First-principles data

## Cu2F8Ta (#164)
r2SCAN results
μ_0M_s: 0.081 T
spin polarisation at the Fermi level: -100 %

## CaLa2Ni8Pt (#166)
r2SCAN results
μ_0M_s: 0.12 T
spin polarisation at the Fermi level: -51 %

## Co3Cs2F8 (#12)
r²SCAN+U results
μ_0M_s: 0.45 T

## Eu3MnAlS7 (P63)
r2SCAN results
μ_0M_s: 0.99 T
spin polarisation at the Fermi level: 100 %

## Ca7In2Ga (C2/c)
r2SCAN results
μ_0M_s: 0.032 T
spin polarisation at the Fermi level: -63 %

## BaCeCl6Na (#163)
r²SCAN+U results
μ_0M_s: 0.040 T

## CoCuPt2 (#47)
r2SCAN results
μ_0M_s: 0.59 T
spin polarisation at the Fermi level: -43 %

## C2GdRu (#63)
r2SCAN results
μ_0M_s: 1.51 T
spin polarisation at the Fermi level: 1 %

## CoNi2 (#6)
r2SCAN results
μ_0M_s: 1.23 T
spin polarisation at the Fermi level: -76 %

## Ir2MnTi (#225)
r2SCAN results
μ_0M_s: 0.99 T
spin polarisation at the Fermi level: 19 %

## BaMn2O10Si2Ti (#11)
r²SCAN+U results
μ_0M_s: 0.46 T

## MoNi5 (#189)
r2SCAN results
μ_0M_s: 0.12 T
spin polarisation at the Fermi level: -21 %